Simulation summary

With transition-state theory on HSE06-D3(BJ)//r2SCAN+rVV10, we obtain for the reaction LaCp3 → La(C5H5)2* + C5H5* (LaCp3 = tris(cyclopentadienyl)lanthanum) on amorphous HfO2 with 6.7 OH per nm² (1.19 nm² cell, gas at 10 Pa) (remark: r2SCAN+rVV10 missed its lab check on sticking probabilities; one patch of a glass that a learned potential made; with estimated vibrations) a log10 of the forward rate constant from the adsorbed state (s⁻¹) at 250 °C of 6.3.